First-principles data

1. rock-salt TiN (Fm-3m), (110) surface, 10.4 Å film: DFT (LDA) density of states within about 0.2 eV of the Fermi level 0.440 states/eV per atom
2. MoReS4 (molybdenum rhenium sulfide) (C2/m), sheet, layer number N = 1: r²SCAN+D3(BJ)-ATM density of states within about 0.2 eV of the Fermi level 0.478 states/eV per atom
3. Hf4ZrC5 (hafnium zirconium carbide) (C2/m): DFT-PBEsol density of states within about 0.4 eV of the Fermi level 0.148 states/eV per atom
4. As1 P1 Ta2 (Imm2), (010)-oriented surface, 3.4 Å thick film: DFT-PBE ionization potential 4.81 eV